Relaxed structures from a DFT study of these cases:
- Zr in place of one Ti atom 1.3 Å below the Al-terminated Al3Ti(110) surface
- Zr in place of one Ti atom 4.0 Å below the Al-terminated Al3Ti(110) surface

They can include metastable forms, forms that only their symmetry keeps from distorting, and reference structures, such as a clean host or a free molecule. Many lattices were held, and may come from another functional. Learned potentials proposed many of the starting structures, and made any amorphous part.

A slab (42 Al, 11 Ti and 1 Zr atoms), relaxed in rev-vdW-DF2 with the first 18 atoms held:
54
Lattice="9.1961 0 0 -4.0263 7.6053 0 0 0 24.3" pbc="T T F"
Al 4.598 0 5.5
Al 6.992 1.268 5.5
Al 0.191 2.535 5.5
Al 2.585 3.803 5.5
Al 4.979 5.07 5.5
Al -1.823 6.338 5.5
Ti 0 0 6.854
Al 2.394 1.268 6.854
Ti 4.789 2.535 6.854
Al -2.013 3.803 6.854
Ti 0.381 5.07 6.854
Al 2.776 6.338 6.854
Al 4.598 0 8.209
Al 6.992 1.268 8.209
Al 0.191 2.535 8.209
Al 2.585 3.803 8.209
Al 4.979 5.07 8.209
Al -1.823 6.338 8.209
Al 0 -0.001 9.568
Ti 2.394 1.267 9.631
Al 4.789 2.534 9.557
Ti -2.013 3.803 9.631
Al 0.381 5.07 9.568
Ti 2.775 6.338 9.631
Al 4.597 0.001 10.932
Al 6.991 1.269 10.932
Al 0.19 2.535 10.935
Al 2.585 3.801 10.932
Al 4.98 5.068 10.932
Al -1.823 6.337 10.935
Ti 4.788 2.535 12.247
Al 2.39 1.265 12.317
Al -2.01 3.803 12.318
Ti 0.385 5.072 12.277
Al 2.775 6.336 12.31
Ti 5.165 7.603 12.277
Al 4.581 0.013 13.637
Al 6.99 1.288 13.638
Al 0.19 2.535 13.641
Al 2.586 3.781 13.637
Al 4.995 5.056 13.637
Al -1.823 6.338 13.641
Ti 2.389 1.265 15.03
Ti -2.01 3.804 15.029
Al 4.787 2.534 15.125
Zr 2.774 6.337 15.12
Al 0.04 0.022 15.227
Al 0.338 5.048 15.226
Al 4.538 0.046 16.317
Al 6.984 1.341 16.317
Al 0.188 2.535 16.297
Al 2.589 3.728 16.317
Al 5.035 5.022 16.317
Al -1.824 6.336 16.297

A slab (42 Al, 11 Ti and 1 Zr atoms), relaxed in rev-vdW-DF2 with the first 18 atoms held:
54
Lattice="9.1961 0 0 -4.0263 7.6053 0 0 0 24.3" pbc="T T F"
Al 4.598 0 5.5
Al 6.992 1.268 5.5
Al 0.191 2.535 5.5
Al 2.585 3.803 5.5
Al 4.979 5.07 5.5
Al -1.823 6.338 5.5
Ti 0 0 6.854
Al 2.394 1.268 6.854
Ti 4.789 2.535 6.854
Al -2.013 3.803 6.854
Ti 0.381 5.07 6.854
Al 2.776 6.338 6.854
Al 4.598 0 8.209
Al 6.992 1.268 8.209
Al 0.191 2.535 8.209
Al 2.585 3.803 8.209
Al 4.979 5.07 8.209
Al -1.823 6.338 8.209
Al 4.789 2.534 9.531
Al 0.003 0.001 9.566
Ti 2.399 1.27 9.648
Ti 7.178 3.8 9.648
Al 0.378 5.069 9.566
Ti 2.775 6.338 9.632
Al 7.013 1.253 10.935
Al 0.191 2.535 10.941
Al 2.564 3.817 10.934
Al 4.979 5.096 10.934
Al -1.823 6.338 10.941
Al 0.572 7.579 10.935
Al 2.35 1.244 12.348
Zr 4.788 2.535 12.309
Al -1.969 3.825 12.348
Ti 0.385 5.073 12.275
Al 2.776 6.337 12.34
Ti 5.165 7.603 12.275
Al 7.023 1.244 13.676
Al 0.19 2.535 13.659
Al 2.554 3.826 13.676
Al 4.977 5.109 13.676
Al -1.823 6.338 13.659
Al 0.574 7.567 13.676
Ti 2.407 1.274 15.065
Ti 7.17 3.796 15.065
Ti 2.775 6.338 15.078
Al 0.007 0.004 15.206
Al 0.373 5.067 15.205
Al 4.788 2.535 15.298
Al 7.002 1.257 16.33
Al 0.19 2.536 16.313
Al 2.575 3.814 16.33
Al 4.975 5.085 16.33
Al -1.823 6.338 16.313
Al 0.575 7.591 16.33
